Q: What does PET-OMat-S (machine-learned potential) give for BeCN$_2$ (space group I$\bar{4}$m2)?
A: The G$_{VRH}$ is 37.51 GPa, the modulus of elasticity (Hill average) is 101.7 GPa, the second-order elastic constant C$_{11}$ is 203.4 GPa, the second-order elastic constant C$_{12}$ is 5.71 GPa, the second-order elastic constant C$_{13}$ is 80.98 GPa and the second-order elastic constant C$_{33}$ is 450.4 GPa.

Task: estimate the PET-OMat-S (machine-learned potential) result for Zr$_3$PtRh$_2$Zn$_3$ intermetallic (space group P$\bar{6}$2m).
Answer: G$_{VRH}$ 39.46 GPa, modulus of elasticity (Hill average) 108.2 GPa, second-order elastic constant C$_{11}$ 194.0 GPa, second-order elastic constant C$_{12}$ 121.5 GPa, second-order elastic constant C$_{13}$ 118.6 GPa and second-order elastic constant C$_{33}$ 156.7 GPa

Q: What does PET-OMat-S (machine-learned potential) give for VSi$_2$C$_3$ (space group P3m1)?
A: The G$_{VRH}$ is 103.4 GPa, the modulus of elasticity (Hill average) is 264.0 GPa, the second-order elastic constant C$_{11}$ is 385.0 GPa, the second-order elastic constant C$_{12}$ is 106.4 GPa, the second-order elastic constant C$_{13}$ is 96.57 GPa and the second-order elastic constant C$_{33}$ is 406.8 GPa.

Q: What does MACE-MPA-0 (machine-learned potential) give for Ni$_2$Pt$_2$Al intermetallic (space group C2/m)?
A: The G$_{VRH}$ is 61.44 GPa, the modulus of elasticity (Hill average) is 166.8 GPa, the Poisson's ratio (Voigt–Reuss–Hill average) is 0.357, the polycrystalline longitudinal elastic wave velocity v$_l$ is 4.561 km s⁻¹, the polycrystalline transverse sound velocity is 2.151 km s⁻¹ and the θ$_D$^el is 303.6 K.

Q: What does PET-OMat-S (machine-learned potential) give for RbGaAsH (space group P3m1)?
A: The G$_{VRH}$ is 19.18 GPa, the modulus of elasticity (Hill average) is 47.32 GPa, the second-order elastic constant C$_{11}$ is 72.02 GPa, the second-order elastic constant C$_{12}$ is 17.58 GPa, the second-order elastic constant C$_{13}$ is 15.83 GPa and the second-order elastic constant C$_{33}$ is 37.31 GPa.

Q: What does PET-MAD-S 1.6 (machine-learned potential) give for Ca$_2$CdZn$_2$Te$_5$ (calcium cadmium zinc telluride) (space group I$\bar{4}$m2)?
A: The G$_{VRH}$ is 6.50 GPa, the modulus of elasticity (Hill average) is 18.39 GPa, the second-order elastic constant C$_{11}$ is 57.30 GPa, the second-order elastic constant C$_{12}$ is 15.89 GPa, the second-order elastic constant C$_{13}$ is 30.81 GPa and the second-order elastic constant C$_{33}$ is 54.65 GPa.

Task: estimate the PET-OMat-S (machine-learned potential) result for TaMn$_4$Rh intermetallic (space group F$\bar{4}$3m).
Answer: G$_{VRH}$ 99.22 GPa, modulus of elasticity (Hill average) 260.7 GPa, second-order elastic constant C$_{11}$ 357.6 GPa, second-order elastic constant C$_{12}$ 170.8 GPa, second-order elastic constant C$_{44}$ 103.3 GPa and Poisson's ratio (Voigt–Reuss–Hill average) 0.314

Task: estimate the PET-OMat-S+D3(BJ) (machine-learned potential) result for BaSr$_3$AsSe$_2$I (space group Pm).
Answer: G$_{VRH}$ 23.14 GPa, modulus of elasticity (Hill average) 57.40 GPa, ω$_{max}$(Γ) of the simulation cell 160.9 cm-1, energy of mixing ΔE$_{mix}$ (reference states: Ba$_4$AsSe$_2$I and Sr$_4$AsSe$_2$I, both in space group P2/m) 8.965 meV/atom, Poisson's ratio (Voigt–Reuss–Hill average) 0.240 and polycrystalline longitudinal elastic wave velocity v$_l$ 3.798 km s⁻¹

Q: What does DFT-PBEsol give for In3GaN4 (space group P-43m)?
A: The G$_{VRH}$ is 62.10 GPa, the modulus of elasticity (Hill average) is 163.1 GPa, the ω$_{max}$(Γ) of the simulation cell is 596.0 cm-1, the energy of mixing ΔE$_{mix}$ (reference states: GaN and InN, both in space group F$\bar{4}$3m) is 30.02 meV/atom, the Poisson's ratio (Voigt–Reuss–Hill average) is 0.313 and the empirical Vickers hardness estimate is 9.377 GPa.

Task: estimate the DFT-PBEsol result for Hg$_2$SnPbP$_4$ (mercury tin lead phosphide) (space group I$\bar{4}$).
Answer: G$_{VRH}$ 27.34 GPa, modulus of elasticity (Hill average) 71.49 GPa, second-order elastic constant C$_{11}$ 84.51 GPa, second-order elastic constant C$_{12}$ 50.74 GPa, second-order elastic constant C$_{13}$ 50.57 GPa and second-order elastic constant C$_{33}$ 84.47 GPa

Q: What does PET-OMat-S (machine-learned potential) give for Mg$_2$AlSi (magnesium aluminum silicide) (space group Amm2)?
A: The G$_{VRH}$ is 25.09 GPa, the modulus of elasticity (Hill average) is 65.12 GPa, the Poisson's ratio (Voigt–Reuss–Hill average) is 0.298, the polycrystalline longitudinal elastic wave velocity v$_l$ is 6.377 km s⁻¹, the polycrystalline transverse sound velocity is 3.422 km s⁻¹ and the θ$_D$^el is 418.5 K.

Q: What does PET-OMAD-S (machine-learned potential) give for Ca$_4$AsTe$_2$Cl (space group I4/mmm)?
A: The G$_{VRH}$ is 22.90 GPa, the modulus of elasticity (Hill average) is 57.07 GPa, the second-order elastic constant C$_{11}$ is 96.25 GPa, the second-order elastic constant C$_{12}$ is 15.16 GPa, the second-order elastic constant C$_{13}$ is 17.95 GPa and the second-order elastic constant C$_{33}$ is 53.61 GPa.

Task: estimate the MACE-MPA-0 (machine-learned potential) result for ScRuGa intermetallic (space group Cmcm).
Answer: G$_{VRH}$ 52.18 GPa, modulus of elasticity (Hill average) 131.0 GPa, Poisson's ratio (Voigt–Reuss–Hill average) 0.255, polycrystalline longitudinal elastic wave velocity v$_l$ 4.781 km s⁻¹, polycrystalline transverse sound velocity 2.741 km s⁻¹ and θ$_D$^el 351.2 K

Task: estimate the DFT-r2SCAN result for TiPtSi (titanium platinum silicide) (space group Pnma).
Answer: G$_{VRH}$ 104.6 GPa, modulus of elasticity (Hill average) 268.0 GPa, Poisson's ratio (Voigt–Reuss–Hill average) 0.281, polycrystalline longitudinal elastic wave velocity v$_l$ 5.818 km s⁻¹, polycrystalline transverse sound velocity 3.209 km s⁻¹ and θ$_D$^el 433.9 K

Q: What does MACE-MPA-0 (machine-learned potential) give for AlB$_6$N$_4$P$_3$ (space group R3m)?
A: The G$_{VRH}$ is 99.96 GPa, the modulus of elasticity (Hill average) is 262.4 GPa, the second-order elastic constant C$_{11}$ is 351.4 GPa, the second-order elastic constant C$_{12}$ is 175.2 GPa, the second-order elastic constant C$_{13}$ is 138.3 GPa and the second-order elastic constant C$_{33}$ is 507.9 GPa.

Q: What does DFT-r2SCAN give for GeTi$_3$O$_8$ (space group P2/m)?
A: The G$_{VRH}$ is 126.1 GPa, the modulus of elasticity (Hill average) is 321.3 GPa, the Poisson's ratio (Voigt–Reuss–Hill average) is 0.274, the polycrystalline longitudinal elastic wave velocity v$_l$ is 9.309 km s⁻¹ and the polycrystalline transverse sound velocity is 5.193 km s⁻¹.

Q: What does SevenNet-0+D3(BJ) (machine-learned potential) give for SrCaPd$_2$O$_6$ (strontium calcium palladium oxide) (space group Amm2) (remark: doubtful: it relaxed to a cell whose proportions differ from the given one's by over 8%)?
A: The G$_{VRH}$ is 60.73 GPa, the modulus of elasticity (Hill average) is 158.0 GPa, the ω$_{max}$(Γ) of the simulation cell is 556.4 cm-1, the energy of mixing ΔE$_{mix}$ (reference states: CaPdO$_3$ and SrPdO$_3$, both in space group Cmcm) is 2.472 meV/atom, the Poisson's ratio (Voigt–Reuss–Hill average) is 0.301 and the polycrystalline longitudinal elastic wave velocity v$_l$ is 5.895 km s⁻¹.

Task: estimate the PET-MAD-S 1.6 (machine-learned potential) result for LaPt$_4$Pd intermetallic (space group F$\bar{4}$3m).
Answer: G$_{VRH}$ 47.89 GPa, modulus of elasticity (Hill average) 131.1 GPa, second-order elastic constant C$_{11}$ 216.7 GPa, second-order elastic constant C$_{12}$ 140.8 GPa, second-order elastic constant C$_{44}$ 55.97 GPa and Poisson's ratio (Voigt–Reuss–Hill average) 0.368

Task: estimate the DFT-PBEsol result for MnScAlS$_2$Se$_2$ (space group P1).
Answer: G$_{VRH}$ 9.82 GPa, modulus of elasticity (Hill average) 26.51 GPa, ω$_{max}$(Γ) of the simulation cell 410.9 cm-1, maximum site-projected spin moment 4.075 μB, Poisson's ratio (Voigt–Reuss–Hill average) 0.350 and polycrystalline longitudinal elastic wave velocity v$_l$ 3.543 km s⁻¹

Task: estimate the PET-OMat-S (machine-learned potential) result for Ta2W2Co (space group I4/mmm) (remark: not the ground state).
Answer: G$_{VRH}$ 77.76 GPa, modulus of elasticity (Hill average) 210.1 GPa, second-order elastic constant C$_{11}$ 345.4 GPa, second-order elastic constant C$_{12}$ 193.0 GPa, second-order elastic constant C$_{13}$ 174.3 GPa and second-order elastic constant C$_{33}$ 337.4 GPa

Task: estimate the DFT-PBEsol result for pyrite-type PdN2 (space group Pa-3).
Answer: G$_{VRH}$ 83.99 GPa, modulus of elasticity (Hill average) 179.7 GPa, second-order elastic constant C$_{11}$ 239.3 GPa, second-order elastic constant C$_{12}$ -15.26 GPa, second-order elastic constant C$_{44}$ 63.20 GPa and Poisson's ratio (Voigt–Reuss–Hill average) 0.070

Task: estimate the MACE-MPA-0 (machine-learned potential) result for Cr$_3$Mo$_2$WB$_6$ (chromium molybdenum tungsten boride) (space group C2).
Answer: G$_{VRH}$ 209.0 GPa, modulus of elasticity (Hill average) 511.8 GPa, Poisson's ratio (Voigt–Reuss–Hill average) 0.224, polycrystalline longitudinal elastic wave velocity v$_l$ 8.157 km s⁻¹, polycrystalline transverse sound velocity 4.863 km s⁻¹ and θ$_D$^el 761.0 K

Task: estimate the PET-MAD-S 1.6 (machine-learned potential) result for Ca$_3$Sn$_2$GeTe$_6$ (space group P1).
Answer: G$_{VRH}$ 22.28 GPa, modulus of elasticity (Hill average) 54.76 GPa, ω$_{max}$(Γ) of the simulation cell 172.2 cm-1, energy of mixing ΔE$_{mix}$ (reference states: CaGeTe$_2$ and CaSnTe$_2$, both in space group Pm) 2.531 meV/atom, Poisson's ratio (Voigt–Reuss–Hill average) 0.229 and polycrystalline longitudinal elastic wave velocity v$_l$ 3.504 km s⁻¹

Task: estimate the PET-OMat-S (machine-learned potential) result for WNbRuNi intermetallic (space group Pmmm).
Answer: G$_{VRH}$ 83.32 GPa, modulus of elasticity (Hill average) 224.1 GPa, Poisson's ratio (Voigt–Reuss–Hill average) 0.345, polycrystalline longitudinal elastic wave velocity v$_l$ 5.336 km s⁻¹, polycrystalline transverse sound velocity 2.596 km s⁻¹ and θ$_D$^el 354.8 K